Simulation summary

* rock-salt InAs (space group Fm-3m), Bi replacing As (BiAs), on 1 of 16 sublattice sites: r2SCAN substitution energy 0.60 eV
* Cu3 In2 Pd1 Zr2 (space group P-4m2), Zn replacing In (ZnIn), on 1 of 8 sublattice sites: HSE06 substitution energy 0.31 eV